First-principles data

Crystal, Theory, Remark, Binding energy of the free neutral atom to the sheet (positive if bound) [eV]
an adatom of Bi on free-standing monolayer 2H-MoSe2, r2SCAN+rVV10, not checked against measurements, 0.33
interstitial C inside the layer in free-standing monolayer 1T-PtSe2, r2SCAN+rVV10, the same atoms are lower as another defect; not checked against measurements, 3.80
freestanding 1T-PtS₂ monolayer with one K adatom, r2SCAN+rVV10, not checked against measurements, 2.35
extra N atom on the S side of free-standing Janus monolayer MoSSe in the 2H phase, HSE06, the same atoms are lower as another defect; not checked against measurements, 0.89
"single S interstitial in the interior of a freestanding, 2% biaxially compressed 2H-WS₂ monolayer", HSE06, the same atoms are lower as another defect; not checked against measurements, -5.45
Ti_ad on free-standing ML β-As, r2SCAN+rVV10, depends on the cell's size; not checked against measurements, 3.88
C interstitial within a freestanding 2H-MoS₂ monolayer, HSE06, the same atoms are lower as another defect; not checked against measurements, 2.63
interstitial Li inside the layer in free-standing monolayer 2H-MoTe2, rev-vdW-DF2, the same atoms are lower as another defect; not checked against measurements, 0.09